- polar orthorhombic ZrO2 (space group 29) with cation-site In at 6.25% and compensating O vacancies on 1.56% of the O sublattice, (001) film at -2% biaxial strain, one quasi-random Zr30In2O63 cell: DFT-LDA (remark: not checked against measurements) lattice constant a 5.108 Å, lattice constant b 4.924 Å, lattice constant c 5.124 Å
- amorphous In-Ga-Zn oxide (In:Ga:Zn = 1:1:4), O atom (neighbours Ga at 1.90 Å (which has 4 O), Zn at 2.02 Å (5 O), Zn at 2.07 Å (4 O), Zn at 2.10 Å (5 O); 3.96 Å from the defect) at an O vacancy (charge 0; the missing O was bonded to 1 In, 1 Ga and 1 Zn; nearest metals Ga at 1.4 Å, Zn at 1.5 Å, In at 2.8 Å, Ga at 3.3 Å and Zn at 3.5 Å): r2SCAN with half a core hole (remark: such values missed their lab check; a learned potential made the glass) shift of the onset of the O K-edge absorption (relative to the same atom without the defect) -0.26 eV, shift of the centroid of the O K-edge absorption (relative to the same atom without the defect) -0.23 eV
- Sc-substituted wurtzite AlN (33.3% cation-site substitution), (0001) film at -2% biaxial strain, one quasi-random Al32Sc16N48 cell, lowest unconstrained path found for polarization reversal in 48 formula units: r2SCAN+rVV10 volume per cation site (at the transition state) 23.10 Å³, c/a ratio (at the transition state) 1.634, theoretical band gap (at the transition state) 3.74 eV
- substitutional Mn at a lattice site 0.7 Å below the stepped Ir(211) surface: r2SCAN+rVV10 on rescaled rev-vdW-DF2 geometries (remark: the same calculation in rev-vdW-DF2 missed its lab check on pure metals) substitution energy (Mn taken from a free Mn atom, Ir returned to solid Ir) -4.67 eV, segregation energy (from the like site 4.6 Å deep, negative if this site is favored) -0.39 eV
- wurtzite AlN with 16.7% Ca and 8.33% V on the cation sublattice, stress-free, one quasi-random Al36Ca8V4N48 cell, single domain: GGA-PBEsol (remark: not checked against measurements) elastic constant C11 272 GPa, elastic constant C12 121 GPa, elastic constant C13 110 GPa, elastic constant C33 239 GPa, elastic constant C44 76 GPa
- AlIr (Pm-3m, no. 221), O atoms randomly occupying interstitial sites, 6.1 per 100 lattice sites, atoms at rest, averaged over directions: LDA + Kubo-Greenwood on PBEsol geometries (remark: not checked against measurements; spin-orbit coupling, which is left out, would probably raise it; a cell changed shape, which a film might not allow; not fully relaxed) residual resistivity 152 μΩ cm, residual resistivity per defect concentration 25 μΩ cm per % of sites
- atomic Cl adsorbed on Si-terminated tetragonal WSi2(112): r2SCAN+rVV10//rev-vdW-DF2 (remark: the same calculation in rev-vdW-DF2 missed its lab check) adsorption energy (negative if bound) -3.93 eV, formation energy (against HCl(g) and H2(g)) -1.66 eV
- gas-phase dissociative electron attachment e⁻ + YH(OMe)2 → YH(OMe) + OCH3⁻: CCSD(T)//ωB97X-D3(BJ) (remark: not checked against measurements) thermochemical threshold energy at 0 K 3.50 eV
- one Mo adatom on 0.25 ML Cl/Cu(111): r2SCAN+rVV10 (remark: this method missed its lab check on metal adatoms; functionals disagree on its spin; the added element's arrangement is assumed; one such structure, met by chance) adsorption energy from the free atom, once it has entered or rearranged the surface -4.451 eV
- corundum (aluminium oxide), complex of H at an interstitial site and C substituting for O, charge 0, spin 1/2, about C1 symmetry, nucleus: H with 1 C at 1.09 Å and 1 Al at 1.86 Å, part of the defect, 1.09 Å from the atom with the most spin: r2SCAN on HSE06 geometries isotropic ¹H hyperfine coupling a -26.2 MHz, axial ¹H hyperfine coupling b (A∥ = a + 2b) -18.1 MHz, net spin on the atom (in its Voronoi cell) 0.061 electrons
- cyclo[C(CH3)(SiCl3)CHCHCHCH](ad) → CH3C5H4(ad) + SiCl3(ad) on PtSi(011) (Si-terminated, axes b < a < c): optB88-vdW//rev-vdW-DF2 (remark: the same calculation in rev-vdW-DF2 missed its lab check; further bonds break past the saddle) activation barrier from the adsorbed reactant 1.91 eV, energy of the transition state relative to the gas-phase reactant 0.09 eV
- amorphous mixed oxide of indium, gallium and zinc in the atomic proportions 1:3:2, Ga atom (neighbours O at 1.81, 1.83 and 1.84 Å; nearest metal Ga at 2.77 Å; 1.84 Å from the defect) with the most spin in its sphere at an O vacancy (charge +1; the missing O was bonded to 1 In and 2 Ga; nearest metals Ga at 1.8 Å, Ga at 1.8 Å, In at 2.5 Å, Ga at 3.0 Å and Zn at 3.2 Å): r²SCAN (remark: not checked against measurements; a learned potential made the glass; this method's Ga and In couplings were 30 to 70% too small in two measured radicals; the isotropic part lacks core polarization; this form is never the stable one in HSE06) isotropic ⁶⁹Ga hyperfine coupling 959 MHz, principal ⁶⁹Ga hyperfine value (smallest in size) 892 MHz, principal ⁶⁹Ga hyperfine value (middle in size) 898 MHz, principal ⁶⁹Ga hyperfine value (largest in size) 1087 MHz
- Ru(10-11) with adsorbed cyclo-CH(O)CHCHCHCHCH: rev-vdW-DF2 (remark: this method missed its lab check) formation energy (against H2O(g), CH4(g) and H2(g)) 4.13 eV
- Ti adatom on freestanding h-BN monolayer with a B vacancy, biaxially stretched by 2%, where it lands: r2SCAN+rVV10 (remark: this method missed its lab check) distance from the sheet's mid-plane 0.96 Å
- wurtzite Al0.67Sc0.33N(0001) capacitor with short-circuited Mo(110) electrodes, 8 cation planes thick, ordered alloy with zigzag chains of the rarer cation, bcc Mo strained to fit the film, abrupt single-domain model, with 2/3 N added for each outermost cation at its top interface: RPBE on r2SCAN+rVV10 geometries (remark: not checked against measurements; an electrode reconstructed; such voltages were far off in lab checks, mostly with the wrong sign) built-in voltage (top electron barrier minus bottom, at zero displacement field) 0.46 V
- titanium disilicide (Fddd, no. 70), Cr substituting for Ti, with a the shortest axis and c the longest: RPBE + defect scattering theory (remark: not checked against measurements) residual resistivity in the dilute limit (averaged over directions) 9.27 μΩ cm per at.%